First-principles data

HSE06 at r2SCAN's lattice run on θ-Al2O3 (space group C2/m, No. 12), N(O)–H(i) center, charge 0, at a 3-fold site of O, Cs symmetry finished: d(H–N) at the defect = 1.010 angstrom, H···O distance from the defect H atom to the nearest acceptor it points toward = 2.223 angstrom
PBEsol at r2SCAN's lattice run on MgO, N(O)–H(i) center, charge +1, Cs but nearly C3v symmetry finished: d(H–N) at the defect = 1.035 angstrom, H···O distance from the defect H atom to the nearest acceptor it points toward = 2.16 angstrom